First-principles data

La2Ir2Ni (space group Immm) / DFT-r2SCAN / electrical resistivity at 300 K: 38.9 uOhm cm
MgScCu2 (space group Fm-3m) / DFT-PBEsol / electrical resistivity at 300 K: 13.9 uOhm cm
Ni6Ge2Si (space group P-62m), ε_biax = +1% in the (0001) plane / DFT-PBEsol / electrical resistivity at 300 K: 15.2 uOhm cm
HfNbNi (space group Ima2), cell parameters taken from TaNbNi / DFT-r2SCAN / electrical resistivity at 300 K: 50.4 uOhm cm
Ta3W5 (space group Cmmm) / DFT-r2SCAN / electrical resistivity at 300 K: 4.3 uOhm cm
Mg2NiCu (space group Fm-3m) / DFT-r2SCAN / electrical resistivity at 300 K: 5.1 uOhm cm
MgScNi (space group I4mm) / DFT-r2SCAN / electrical resistivity at 300 K: 17.3 uOhm cm
MoPdGa (space group P-6m2) / DFT-r2SCAN / electrical resistivity at 300 K: 54.0 uOhm cm
Cu3Te2 (space group P4mm) / DFT-PBEsol / electrical resistivity at 300 K: 24.2 uOhm cm
TaNi2Cu (space group I4/mmm) / DFT-r2SCAN / electrical resistivity at 300 K: 38.8 uOhm cm
Y2CoCuC (space group P4/mmm) / DFT-r2SCAN / electrical resistivity at 300 K: 16.6 uOhm cm
CaIrCu (space group Imma), on the lattice of CaIrPd / DFT-PBEsol / electrical resistivity at 300 K: 39.6 uOhm cm
TaVMoRu (space group F-43m) / DFT-r2SCAN / electrical resistivity at 300 K: 18.4 uOhm cm
Cu2Si (space group P-62m) / DFT-PBEsol / electrical resistivity at 300 K: 15.1 uOhm cm
Y3Pd2Zn (space group P4/mmm) / DFT-r2SCAN / electrical resistivity at 300 K: 23.5 uOhm cm
ZrMoSi (space group Fmmm) / DFT-PBEsol / electrical resistivity at 300 K: 49.1 uOhm cm